r²SCAN+U predicts that a statistically disordered mixed crystal of SrMo0.5Fe0.5O3 (space group Pm-3m) has an E_mix of -124.6 meV per atom, a regular solution parameter Ω of -2.492 eV per shared site, a net spin magnetic moment per atom of 0.00 μ_B/atom, a mass per unit volume of 5.67 g cm⁻³ and a relative volume of mixing ΔV_mix/V_Vegard of 2.1 %.
r²SCAN gives a statistically disordered mixed crystal of Sc0.5Y0.5Al3 (space group Pm-3m) an E_mix of 8.3 meV per atom, a regular solution parameter Ω of 0.133 eV per shared site, a mass per unit volume of 3.39 g cm⁻³ and a relative volume of mixing ΔV_mix/V_Vegard of 0.2 %.
r²SCAN+rVV10 gives a statistically disordered mixed crystal of Hf0.633Ti0.367S3 (space group P21/m) an E_mix of 6.2 meV per atom, a regular solution parameter Ω of 0.108 eV per shared site, a mass per unit volume of 4.75 g cm⁻³ and a relative volume of mixing ΔV_mix/V_Vegard of 0.4 %.
r²SCAN+U predicts that a statistically disordered mixed crystal of Bi2Fe1.5Al2.5O9 (space group Pbam) has an E_mix of 12.0 meV per atom, a regular solution parameter Ω of 0.192 eV per shared site, a net spin magnetic moment per atom of 0.00 μ_B/atom, a mass per unit volume of 6.26 g cm⁻³ and a relative volume of mixing ΔV_mix/V_Vegard of 0.4 %.